Relaxed structures from a DFT study of an ordered monolayer of the alcohol C12H26O (R-OH → RO* + ½ H2, R = dodecyl) on bare Rh(111)

They can include metastable forms, forms that only their symmetry keeps from distorting, and reference structures, such as a clean host or a free molecule. Many lattices were held, and may come from another functional. Learned potentials proposed many of the starting structures, and made any amorphous part.

A slab (12 C, 25 H, 1 O and 12 Rh atoms), relaxed in rev-vdW-DF2 with the first 6 atoms held:
50
Lattice="0 4.6394 0 -4.0178 -2.3197 0 0 0 42" pbc="T T F"
Rh -1.339 -0.773 1
Rh -2.679 1.546 1
Rh 0 1.546 1
Rh -2.679 -1.547 3.187
Rh -1.339 0.773 3.187
Rh 0 3.093 3.187
Rh -1.346 2.325 5.325
Rh -2.679 0.02 5.388
Rh -0.017 -0.009 5.389
Rh -0.004 1.553 7.479
Rh -2.651 1.563 7.588
Rh -1.342 3.841 7.593
O -1.935 2.649 9.244
H -3.693 -0.982 9.838
C -2.838 -1.556 10.27
H -3.262 2.17 10.732
H -1.883 0.279 10.914
C -2.105 -0.727 11.317
H -1.13 3.424 11.504
H -3.866 -0.159 12.458
C -2.89 -0.653 12.626
H -3.134 -1.685 12.948
H -1.963 1.106 13.512
C -2.151 0.045 13.768
H -1.152 -0.418 13.887
H -3.902 0.43 14.988
C -2.911 -0.054 15.091
H -3.124 -1.123 15.296
H -2.001 1.622 16.132
C -2.176 0.54 16.292
H -1.17 0.081 16.366
H -3.928 0.795 17.541
C -2.927 0.323 17.605
H -3.117 -0.761 17.736
H -2.033 1.944 18.738
C -2.196 0.852 18.84
H -1.186 0.4 18.888
C -2.944 0.564 20.141
H -3.951 1.027 20.097
H -3.122 -0.527 20.224
H -2.054 2.146 21.325
H -1.21 0.599 21.437
C -2.22 1.053 21.395
H -3.975 1.209 22.644
H -3.162 -0.353 22.74
C -2.975 0.736 22.686
C -2.243 1.197 23.946
H -2.071 2.286 23.929
H -1.257 0.709 24.035
H -2.816 0.962 24.857

A slab (12 C, 25 H, 1 O and 12 Rh atoms), relaxed in rev-vdW-DF2 with the first 6 atoms held:
50
Lattice="0 4.6394 0 -4.0178 -2.3197 0 0 0 42" pbc="T T F"
Rh -1.339 -0.773 1
Rh -2.679 1.546 1
Rh 0 1.546 1
Rh -2.679 -1.547 3.187
Rh -1.339 0.773 3.187
Rh 0 3.093 3.187
Rh -1.338 2.321 5.346
Rh -2.674 0.016 5.37
Rh -4 2.315 5.373
Rh -1.356 -0.763 7.533
Rh -0.01 1.552 7.492
Rh -2.684 1.565 7.619
H -1.644 3.634 9.547
O -2.722 1.811 9.575
H -0.759 2.2 10.176
C -1.774 2.66 10.156
H -3.224 -1.058 11.431
C -2.263 3.051 11.547
H -1.12 0.219 11.897
H -2.486 2.109 12.08
C -1.309 -0.751 12.39
H -0.33 3.379 12.462
H -2.865 -0.028 13.704
C -1.89 -0.546 13.79
H -2.125 3.1 14.217
H -0.817 1.234 14.429
C -1.013 0.206 14.788
H -0.025 4.351 14.856
H -2.643 0.748 16.102
C -1.659 0.244 16.172
H -1.882 -0.795 16.485
H -0.634 1.97 17.006
H -3.853 -1.893 17.326
C -0.829 0.912 17.267
C -1.513 0.828 18.632
H -2.5 1.329 18.577
H -1.732 -0.234 18.858
H -0.517 2.499 19.594
H -3.73 -1.376 19.827
C -0.709 1.425 19.786
C -1.404 1.259 21.138
H -2.401 1.742 21.099
H -1.601 0.183 21.314
H -0.436 2.907 22.147
H -3.624 -0.958 22.33
C -0.61 1.827 22.313
C -1.297 1.614 23.662
H -2.295 2.085 23.68
H -1.436 0.539 23.87
H -0.709 2.043 24.488

A slab (12 C, 25 H, 1 O and 12 Rh atoms), relaxed in rev-vdW-DF2 with the first 6 atoms held:
50
Lattice="0 4.6394 0 -4.0178 -2.3197 0 0 0 42" pbc="T T F"
Rh -1.339 -0.773 1
Rh -2.679 1.546 1
Rh 0 1.546 1
Rh -2.679 -1.547 3.187
Rh -1.339 0.773 3.187
Rh 0 3.093 3.187
Rh -1.326 2.32 5.331
Rh -4.005 -2.3 5.382
Rh -2.65 -0.01 5.383
Rh -2.662 1.551 7.487
Rh -0.013 1.552 7.577
Rh -1.335 3.847 7.573
O -0.421 2.841 9.202
H -1.225 1.333 10.4
C -1.131 2.437 10.389
H -2.156 2.855 10.362
H -0.247 4.028 11.534
H -3.378 0.174 11.611
C -0.377 2.931 11.616
C -1.103 2.58 12.916
H -2.119 3.023 12.9
H -1.253 1.484 12.974
H -0.217 4.153 14.11
H -3.366 0.297 14.185
C -0.365 3.057 14.168
H -1.246 1.615 15.524
C -1.089 2.711 15.469
H -2.103 3.158 15.456
H -3.346 0.415 16.73
C -0.344 3.18 16.719
H -0.19 4.276 16.667
C -1.065 2.828 18.02
H -2.078 3.278 18.011
H -1.225 1.733 18.065
H -0.166 4.378 19.237
H -3.325 0.515 19.285
C -0.322 3.282 19.276
H -1.201 1.819 20.607
C -1.049 2.916 20.57
H -2.064 3.359 20.558
H -3.319 0.602 21.848
C -0.316 3.368 21.832
H -0.16 4.464 21.794
H -2.061 -1.19 23.105
C -1.048 3.006 23.125
H -1.202 1.911 23.162
H -0.161 -0.08 24.376
H -3.325 0.682 24.442
C -0.306 3.466 24.38
H -0.855 3.204 25.298

A slab (24 C, 50 H, 2 O and 28 Rh atoms), relaxed in rev-vdW-DF2 with the first 14 atoms held:
104
Lattice="-6.6964 -6.9591 0 4.0178 -2.3197 0 0 0 42" pbc="T T F"
Rh -2.678 -7.732 1
Rh -4.018 -5.413 1
Rh -1.339 -5.413 1
Rh -2.679 -3.093 1
Rh 0 -3.093 1
Rh 2.679 -3.093 1
Rh 1.339 -0.773 1
Rh -5.357 -6.186 3.187
Rh -2.678 -6.186 3.187
Rh 0 -6.186 3.187
Rh -1.339 -3.866 3.187
Rh 1.339 -3.866 3.187
Rh 0 -1.546 3.187
Rh 2.679 -1.546 3.187
Rh -4.012 -6.959 5.331
Rh -0.01 -4.643 5.333
Rh 1.337 -2.325 5.331
Rh -1.352 -6.968 5.391
Rh -2.664 -4.647 5.383
Rh -1.368 -2.314 5.423
Rh 0.021 -0.021 5.37
Rh -5.348 -7.722 7.532
Rh -4.003 -5.418 7.498
Rh -0.028 -3.066 7.503
Rh -2.649 -7.713 7.552
Rh -1.321 -5.401 7.607
Rh -2.716 -3.066 7.602
Rh 2.681 -3.116 7.557
O -4.011 -8.501 9.014
O -0.015 -5.46 9.306
H 0.083 -3.359 9.542
C 0.092 -4.324 10.15
H -4.942 -6.47 10.334
C -4.086 -8.431 10.442
H 1.088 -4.352 10.634
H -3.21 -6.474 10.705
H -1.992 -4.168 10.678
H 1.708 -2.03 10.753
H -3.196 -8.948 10.853
C -4.162 -6.994 10.925
C -1.011 -4.203 11.19
H -0.831 -2.055 11.359
H -1.007 -5.101 11.836
C -0.774 -2.939 12.026
H -1.428 -7.311 12.311
C -4.501 -6.928 12.414
H 0.264 -2.953 12.413
H -5.434 -7.495 12.601
H -3.741 -4.933 12.77
C -4.679 -5.501 12.926
H 1.247 -5.063 12.856
H -3.713 -7.436 13.005
C -1.722 -2.746 13.209
H 2.48 -2.909 13.293
H -1.635 -3.609 13.895
C 2.583 -3.774 13.978
H -2.051 -5.847 14.314
H -0.376 -1.454 14.304
C -5.081 -5.447 14.399
H -1.993 -8.352 14.545
H -0.346 -5.762 14.777
C -1.274 -6.349 14.923
H 0.623 -3.565 14.876
H -4.308 -5.953 15.01
C 1.684 -3.566 15.196
H 1.868 -1.409 15.271
H 1.792 -4.427 15.883
C 1.984 -2.273 15.955
H -2.655 -4.378 16.325
H 3.047 -2.271 16.268
C -1.678 -6.306 16.396
H -2.607 -6.892 16.538
H -0.953 -4.308 16.799
C -1.885 -4.891 16.934
H 0.033 -2.074 16.873
H -0.903 -6.816 17.002
C 1.096 -2.07 17.184
H -5.421 -6.875 17.254
C -5.298 -7.736 17.94
H 1.216 -2.932 17.868
H -4.234 -7.731 18.244
H 0.78 -5.232 18.358
C -2.297 -4.862 18.405
H -3.236 -5.434 18.532
H -1.54 -2.884 18.846
H -0.546 -0.585 18.874
H -1.535 -5.392 19.009
C -2.483 -3.452 18.963
H -1.999 -7.696 19.202
C 0.52 -0.567 19.174
C -5.879 -6.217 19.905
H 0.653 -1.418 19.87
H -4.812 -6.199 20.194
H 0.247 -3.751 20.418
C -2.908 -3.434 20.433
H 0.148 -6.287 20.541
H -3.801 -8.346 20.885
H 1.946 -3.804 20.939
C 0.983 -4.337 20.993
H -2.174 -4.006 21.03
C -2.729 -8.321 21.143
H -2.522 -7.349 21.62
H -2.552 -9.108 21.895
H 0.659 -4.341 22.046

A slab (24 C, 50 H, 2 O and 28 Rh atoms), relaxed in rev-vdW-DF2 with the first 14 atoms held:
104
Lattice="-6.6964 -6.9591 0 4.0178 -2.3197 0 0 0 42" pbc="T T F"
Rh -2.678 -7.732 1
Rh -4.018 -5.413 1
Rh -1.339 -5.413 1
Rh -2.679 -3.093 1
Rh 0 -3.093 1
Rh 2.679 -3.093 1
Rh 1.339 -0.773 1
Rh -5.357 -6.186 3.187
Rh -2.678 -6.186 3.187
Rh 0 -6.186 3.187
Rh -1.339 -3.866 3.187
Rh 1.339 -3.866 3.187
Rh 0 -1.546 3.187
Rh 2.679 -1.546 3.187
Rh -2.674 -9.271 5.33
Rh -4.016 -6.945 5.341
Rh -2.683 -4.632 5.338
Rh 1.331 -2.325 5.333
Rh -1.36 -6.939 5.426
Rh 0.007 -4.652 5.386
Rh -1.35 -2.3 5.397
Rh -4.039 -5.415 7.507
Rh 0.042 -3.089 7.499
Rh 1.346 -0.779 7.459
Rh -2.668 -7.762 7.608
Rh -1.377 -5.412 7.611
Rh -2.669 -3.121 7.587
Rh 2.702 -3.067 7.586
O -3.463 -8.812 9.262
O -2.055 -4.252 9.277
H -0.269 -3.149 9.549
H 0.668 -0.938 9.856
C -1.136 -3.593 10.138
H -4.894 -5.821 10.301
C 0.046 -0.114 10.28
H -1.655 -2.725 10.591
H -0.021 -5.341 10.731
C -5.739 -6.072 10.974
H 3.372 -2.891 11.018
H -2.276 -7.454 11.158
C -0.545 -4.491 11.21
H 1.223 -3.269 11.448
H -1.363 -4.912 11.823
H -4.898 -7.713 12.115
C 0.406 -3.668 12.083
C -5.232 -6.67 12.29
H -3.193 -5.963 12.305
H -0.13 -2.777 12.466
C -4.092 -5.896 12.947
H -2.485 -3.008 12.911
H -6.079 -6.738 13.001
H -4.345 -4.821 12.996
C 1.002 -4.424 13.269
H 2.772 -3.195 13.436
H 0.185 -4.79 13.92
C 1.954 -3.556 14.09
H -3.683 -7.52 14.321
H -1.634 -6.127 14.332
C -3.772 -6.416 14.351
H 1.419 -2.647 14.429
H -2.538 -4.725 14.911
H -4.629 -6.199 15.019
C -2.497 -5.83 14.956
H -0.929 -2.861 14.962
C -1.463 -1.951 15.3
H 0.315 -0.726 15.445
H 1.74 -4.625 15.961
C -0.505 -1.072 16.104
C -2.251 -6.269 16.4
H -0.094 -6.113 16.358
H 2.982 -2.477 16.433
H -2.262 -7.375 16.456
H -0.913 -4.642 16.895
H -3.09 -5.925 17.035
C -0.935 -5.746 16.978
H 0.619 -2.695 16.993
C 0.09 -1.779 17.322
H -4.826 -7.519 17.463
H -0.73 -2.125 17.982
C 1.048 -0.9 18.123
H -6.177 -6.941 18.445
C -0.706 -6.15 18.434
H -2.566 -3.656 18.409
H -4.739 -4.934 18.516
H 0.614 -4.512 18.938
C 0.6 -5.616 19.02
H 2.163 -2.52 19.027
H -1.552 -5.789 19.05
C 1.64 -1.598 19.347
H -3.264 -7.362 19.471
H 0.819 -1.932 20.012
C -4.089 -7.675 20.137
H -4.609 -6.746 20.436
C -3.195 -3.698 20.48
H -1.03 -3.428 20.489
H -3.17 -4.801 20.554
H -0.047 -5.693 21.082
H 2.076 -4.328 21.051
C -1.914 -3.11 21.068
H 3.696 -2.34 21.103
C -3.521 -8.367 21.375
H -2.802 -7.725 21.909
H -1.759 -3.424 22.112
H 2.372 -1.673 22.083

A slab (24 C, 50 H, 2 O and 28 Rh atoms), relaxed in rev-vdW-DF2 with the first 14 atoms held:
104
Lattice="-6.6964 -6.9591 0 4.0178 -2.3197 0 0 0 42" pbc="T T F"
Rh -2.678 -7.732 1
Rh -4.018 -5.413 1
Rh -1.339 -5.413 1
Rh -2.679 -3.093 1
Rh 0 -3.093 1
Rh 2.679 -3.093 1
Rh 1.339 -0.773 1
Rh -5.357 -6.186 3.187
Rh -2.678 -6.186 3.187
Rh 0 -6.186 3.187
Rh -1.339 -3.866 3.187
Rh 1.339 -3.866 3.187
Rh 0 -1.546 3.187
Rh 2.679 -1.546 3.187
Rh -4.013 -6.959 5.331
Rh -0.011 -4.643 5.333
Rh 1.336 -2.326 5.331
Rh -1.353 -6.971 5.392
Rh -2.664 -4.647 5.384
Rh -1.369 -2.314 5.424
Rh 0.021 -0.022 5.371
Rh -5.352 -7.723 7.533
Rh -4.004 -5.42 7.499
Rh -0.032 -3.067 7.502
Rh -2.652 -7.715 7.552
Rh -1.324 -5.402 7.603
Rh -2.718 -3.066 7.601
Rh 2.677 -3.116 7.557
O 2.681 -1.548 9.016
O -0.02 -5.475 9.297
H 0.056 -3.377 9.563
C 0.08 -4.349 10.156
H -4.978 -6.517 10.357
C 2.601 -1.507 10.445
H 1.077 -4.376 10.636
H -2.005 -4.233 10.693
H 1.709 -2.088 10.744
H -3.198 -8.974 10.85
H -3.254 -6.501 10.76
C -4.202 -7.039 10.953
C -1.022 -4.263 11.202
H -0.856 -2.117 11.403
H -1.002 -5.172 11.831
C -0.804 -3.01 12.058
H -1.492 -7.383 12.355
C -4.566 -7.002 12.438
H 0.227 -3.022 12.463
H -5.501 -7.576 12.596
H 1.201 -5.161 12.852
H -3.815 -5.016 12.851
H -3.788 -7.521 13.033
C -4.756 -5.586 12.975
C -1.776 -2.84 13.225
H 2.409 -3.004 13.337
H -1.694 -3.711 13.903
C 2.504 -3.876 14.015
H -2.143 -5.95 14.368
C -5.188 -5.559 14.44
H -0.462 -1.551 14.363
H -2.106 -8.46 14.557
H -0.448 -5.885 14.865
H 0.525 -3.685 14.874
C -1.382 -6.467 14.984
H -4.43 -6.079 15.058
C 1.578 -3.686 15.216
H 1.755 -1.531 15.321
H 1.676 -4.555 15.895
C 1.858 -2.402 15.997
H 2.914 -2.401 16.332
H -2.778 -4.508 16.386
C -1.813 -6.443 16.45
H -2.748 -7.024 16.567
H -1.083 -4.454 16.888
H -0.111 -2.212 16.877
C -2.02 -5.032 17.001
H -1.053 -6.965 17.063
C 0.945 -2.213 17.209
H -5.572 -7.02 17.31
H 1.05 -3.084 17.885
C 1.234 -0.93 17.987
H -4.403 -7.889 18.31
H 0.624 -5.386 18.42
C -2.456 -5.016 18.466
H -3.398 -5.587 18.574
H 3.293 -3.06 18.894
H -1.702 -3.042 18.93
C -2.647 -3.61 19.032
H -1.705 -5.552 19.077
C 0.337 -0.734 19.21
H -2.182 -7.863 19.282
H 0.454 -1.597 19.894
C -6.064 -6.4 19.968
H -4.998 -6.389 20.26
H 0.068 -3.914 20.476
C -3.089 -3.597 20.497
H -0.035 -6.451 20.591
H 2.709 -1.569 20.948
H 1.76 -3.971 21.022
C 0.795 -4.503 21.06
H -2.362 -4.172 21.101
C -2.916 -8.529 21.209
H -2.695 -7.577 21.718
H 3.943 -2.383 21.936
H 0.457 -4.509 22.108

A slab (12 C, 25 H, 1 O and 16 Rh atoms), relaxed in rev-vdW-DF2 with the first 8 atoms held:
54
Lattice="-2.6785 -4.6394 0 4.0178 -2.3197 0 0 0 42" pbc="T T F"
Rh 1.339 -5.413 1
Rh 0 -3.093 1
Rh 2.679 -3.093 1
Rh 1.339 -0.773 1
Rh -1.339 -3.866 3.187
Rh 1.339 -3.866 3.187
Rh 0 -1.547 3.187
Rh 2.679 -1.547 3.187
Rh 0.002 -4.634 5.345
Rh 1.336 -2.32 5.344
Rh 0 0 5.342
Rh 2.659 -4.629 5.427
Rh -1.331 -5.407 7.467
Rh 0.012 -3.092 7.516
Rh 1.353 -5.426 7.615
Rh 2.691 -3.093 7.603
O 3.361 -1.973 9.256
H -0.812 -5.236 9.827
H 0.817 -2.804 9.988
C 2.462 -1.444 10.246
C 1.519 -2.502 10.798
H 0.42 -5.662 11.051
H 2.094 -3.408 11.065
H -1.05 -3.169 11.679
H 0.25 -1.022 11.73
C 0.732 -1.982 12
C -0.329 -2.964 12.496
H 0.148 -3.936 12.727
H 1.431 -1.749 12.827
H 1.143 -5.952 13.444
H 2.474 -3.805 13.513
C -1.074 -2.463 13.734
C 1.882 -5.755 14.246
H -1.665 -4.414 14.463
H -0.342 -2.264 14.542
H 2.027 -1.774 15.231
H 0.687 -4.275 15.28
C 1.158 -5.253 15.495
C 0.102 -6.224 16.022
H 3.251 -2.566 16.226
H 1.903 -5.057 16.292
H 0.249 -2.22 17.044
H -1.067 -4.742 17.082
C -0.6 -5.725 17.284
C 1.022 -2.051 17.82
H 1.485 -3.04 18
H 0.157 -5.539 18.072
H -1.494 -2.712 18.88
H -0.109 -0.576 18.926
C 0.35 -1.567 19.106
C -0.706 -2.538 19.632
H -0.26 -3.518 19.869
H 1.124 -1.405 19.879
H -1.191 -2.158 20.545

A slab (12 C, 25 H, 1 O and 16 Rh atoms), relaxed in rev-vdW-DF2 with the first 8 atoms held:
54
Lattice="2.6785 4.6394 0 -5.3571 0 0 0 0 42" pbc="T T F"
Rh -2.679 1.546 1
Rh 0 1.546 1
Rh -1.339 3.866 1
Rh 1.339 3.866 1
Rh -4.018 0.773 3.187
Rh -1.339 0.773 3.187
Rh -2.679 3.093 3.187
Rh 0 3.093 3.187
Rh -0.003 0.003 5.347
Rh -1.343 2.321 5.349
Rh -2.686 0.002 5.351
Rh 1.322 2.333 5.435
Rh -2.692 1.554 7.505
Rh -1.302 3.842 7.507
Rh 0.009 1.52 7.599
Rh 1.364 3.872 7.612
O -0.77 0.474 9.263
H -1.832 3.837 9.707
H -3.785 1.54 10.089
C -2.52 4.576 10.211
C -4.36 1.012 10.879
H 2.251 3.998 10.954
H 0.332 1.763 11.345
H -0.112 4.272 11.426
H -1.856 1.909 11.76
C -3.406 0.415 11.914
C -2.483 1.455 12.55
H -1.308 4.544 12.706
H -3.094 2.278 12.971
H -0.986 0.05 13.238
H -0.021 2.359 13.535
C -1.597 0.877 13.653
C -0.675 1.908 14.304
H -2.236 0.415 14.431
H -1.286 2.741 14.705
H -4.586 0.474 15.037
H -3.548 2.751 15.281
C 0.183 1.329 15.428
C 1.133 2.346 16.059
H -0.476 0.906 16.212
H 0.55 3.212 16.43
H -2.823 0.894 16.843
H -1.734 3.151 17.059
C -3.395 1.77 17.207
C -2.433 2.779 17.832
H -4.075 1.381 17.989
H -3.003 3.666 18.173
H -1.07 1.326 18.673
H 0.044 3.602 18.873
C -1.636 2.216 19.009
C -0.677 3.236 19.621
H -2.339 1.852 19.782
H -1.226 4.113 20.004
H -0.104 2.808 20.459

A slab (12 C, 25 H, 1 O and 16 Rh atoms), relaxed in rev-vdW-DF2 with the first 8 atoms held:
54
Lattice="-2.6785 -4.6394 0 4.0178 -2.3197 0 0 0 42" pbc="T T F"
Rh 1.339 -5.413 1
Rh 0 -3.093 1
Rh 2.679 -3.093 1
Rh 1.339 -0.773 1
Rh -1.339 -3.866 3.187
Rh 1.339 -3.866 3.187
Rh 0 -1.547 3.187
Rh 2.679 -1.547 3.187
Rh 0.002 -4.639 5.335
Rh 1.341 -2.321 5.334
Rh -2.657 -4.65 5.382
Rh 2.662 -4.629 5.423
Rh -0.011 -3.087 7.515
Rh 1.348 -0.778 7.532
Rh 1.367 -5.391 7.569
Rh 2.677 -3.126 7.565
O -0.004 -6.175 9.018
H 0.5 -2.197 10.165
C -0.201 -6.068 10.436
H -0.415 -5.005 10.656
H 1.646 -3.378 10.831
H 0.751 -6.346 10.932
C 1.331 -2.319 10.892
H -1.09 -2.911 11.977
C 0.83 -1.972 12.294
H 0.478 -0.922 12.302
H 0.074 -3.925 12.846
C -0.304 -2.887 12.759
H 1.663 -2.017 13.024
H 1.218 -5.819 13.78
H 2.68 -3.754 13.983
C -0.928 -2.457 14.087
C 1.987 -5.718 14.572
H -1.611 -4.413 14.717
H -0.139 -2.387 14.861
H 2.15 -1.708 15.584
H 0.88 -4.249 15.712
C 1.318 -5.254 15.866
C 0.238 -6.209 16.373
H 3.359 -2.57 16.541
H 2.09 -5.126 16.651
H 0.389 -2.189 17.4
H -0.89 -4.733 17.486
C -0.441 -5.731 17.657
C 1.168 -2.05 18.177
H 1.615 -3.05 18.335
H 0.328 -5.582 18.441
H -1.349 -2.708 19.238
H 0.053 -0.586 19.313
C 0.506 -1.582 19.474
C -0.554 -2.555 19.988
H -0.114 -3.543 20.204
H 1.285 -1.439 20.246
H -1.031 -2.19 20.911
